Computed values

Formula; Symmetry; Case; Method; Remark; CBM depth below vacuum [eV]
GeSSe; P21/c; sheet, 2 layers; rev-vdW-DF2; -; 4.41
InSbSe3; Pnma; (100) surface, 5.0 Å film; DFT (LDA); -; 4.95
LaAuS2; C2/m; (010) surface, 4.6 Å film; HSE03; -; 3.05
As1 N1 Sr2 Zn1; P2_1/m; (1 0 0) face, 13.0 Å film; DFT-PBEsol; -; 1.76
Br1 H1 O1 Sr1; C2/m; (0 1 0) face, 4.2 Å film; DFT-HSE06; -; 1.48
copper cadmium gallium sulfide (CuCd2GaS4); Cm; (0 1 0) face, 5.8 Å film; HSE03; -; 3.89
vanadium platinum selenide (VPtSe4); -; two-dimensional crystal; HSEsol; doubtful; 4.47
potassium mercury sulfide (KHgS); C2/m; (0 0 1) face, 21.3 Å film; PBE0@PBE; -; 1.49
hafnium vanadium oxide (HfVO4); P2_1/c; (0 1 0) face, 7.7 Å film; DFT-HSE06; -; 5.11
intermetallic Na2Li2CaBi2; R-3m; (11-20) face, 7.4 Å film; HSE12; -; 3.05
Pb4SSe2Te; P4/mmm; (110) surface, 6.2 Å film; DFT-r2SCAN; -; 3.01
ordered InSe0.5S0.5; Pmn2_1; (1 0 0) face, 10.1 Å film; DFT-PBEsol; -; 4.54